{"formula": "ordered Sn0.5Ge2.5N4", "sg": "Pm", "xc": "LDA", "remark": "doubtful", "directionally averaged hole effective mass (harmonic mean) [m_e]": 4.517}
{"formula": "WTeS", "sg": "C2/m", "xc": "PBE+D3(BJ)", "remark": "doubtful: the result may have an error that comes from the set-up or the analysis", "directionally averaged hole effective mass (harmonic mean) [m_e]": 1.056}
{"formula": "GeBiSbTe4", "sg": "R3m", "xc": "LDA", "directionally averaged hole effective mass (harmonic mean) [m_e]": 0.128, "modulus of rigidity (Hill average) [GPa]": 28.80, "Hill Young's modulus E_H [GPa]": 70.50, "single-crystal elastic constant C11 [GPa]": 90.81, "single-crystal elastic constant C12 [GPa]": 19.93}
{"formula": "ordered Cd0.5Mg0.25Zn0.25Te", "sg": "P-42m", "xc": "PBEsol", "directionally averaged hole effective mass (harmonic mean) [m_e]": 0.217, "CdZnTe2–CdMgTe2 mixing energy (P-4m2 endmembers as reference) [meV atom⁻¹]": 3.298}
{"formula": "LiCuS", "sg": "P4_2/mmc", "xc": "r2SCAN", "directionally averaged hole effective mass (harmonic mean) [m_e]": 0.350, "modulus of rigidity (Hill average) [GPa]": 38.23, "Hill Young's modulus E_H [GPa]": 97.50, "single-crystal elastic constant C11 [GPa]": 121.6, "single-crystal elastic constant C12 [GPa]": 41.90}
{"formula": "ordered Sn0.75Si0.25O2", "sg": "P2/m", "xc": "PBE", "directionally averaged hole effective mass (harmonic mean) [m_e]": 1.680, "modulus of rigidity (Hill average) [GPa]": 95.16, "Hill Young's modulus E_H [GPa]": 245.1, "VRH Poisson's ratio": 0.288, "polycrystalline longitudinal sound velocity [km/s]": 7.161, "polycrystalline shear wave velocity [km/s]": 3.909}
{"formula": "Ga4Sc3AlO12", "sg": "P1", "xc": "r2SCAN+rVV10", "directionally averaged hole effective mass (harmonic mean) [m_e]": 4.207, "GaAlO3–GaScO3 mixing energy (Cm endmembers as reference) [meV atom⁻¹]": -23.95}
{"formula": "ordered In0.75Ga0.25Se", "sg": "Pm", "case": "2D slab, 2 layers", "xc": "PBE+D3(BJ)", "remark": "doubtful", "directionally averaged hole effective mass (harmonic mean) [m_e]": 2.418}
{"formula": "W2MoS5Se", "sg": "Cm", "xc": "PBE", "directionally averaged hole effective mass (harmonic mean) [m_e]": 0.663}
{"formula": "Al2InGa9Se3S9", "sg": "P31m", "xc": "PBE+D3(BJ)", "directionally averaged hole effective mass (harmonic mean) [m_e]": 0.404, "InGa3SeS3–AlGa3SeS3 mixing energy (P3m1 endmembers as reference) [meV atom⁻¹]": -8.021}
{"formula": "ordered MoS1.5Se0.5", "sg": "Pm", "case": "2D slab, 1 layer", "xc": "LDA", "remark": "doubtful", "directionally averaged hole effective mass (harmonic mean) [m_e]": 0.589}
{"formula": "ordered Mg0.5Zn0.5Rh2O4", "sg": "F-43m", "xc": "revPBE", "directionally averaged hole effective mass (harmonic mean) [m_e]": 2.450}
{"formula": "zinc gallium sulfide", "sg": "R-3m", "case": "2D slab, 2 layers", "xc": "PBE+D3(BJ)", "directionally averaged hole effective mass (harmonic mean) [m_e]": 0.597}
{"formula": "TiSnSi2O8", "sg": "P3m1", "xc": "PBEsol", "remark": "doubtful", "directionally averaged hole effective mass (harmonic mean) [m_e]": 1.694}
{"formula": "Sc3InAlN5", "sg": "I4mm", "xc": "PBEsol", "directionally averaged hole effective mass (harmonic mean) [m_e]": 0.342}
{"formula": "ScInAl2O6", "sg": "R3", "xc": "PBEsol", "directionally averaged hole effective mass (harmonic mean) [m_e]": 2.035}